Calculated properties

- Si vacancy near the interface of nitrided SiO2 on 4H-SiC(11-20), site 2.2 Å into 4H-SiC from slab interface 1: r2SCAN (remark: one site in one model; a metastable level in HSE06; the defect moves or rebonds away from this site; includes a wider rearrangement of the stack; a broken-symmetry spin state; the same calculation in HSE06 missed its lab check) thermodynamic charge-state transition energy (0/-1) measured from the valence band top of 4H-SiC 1.71 eV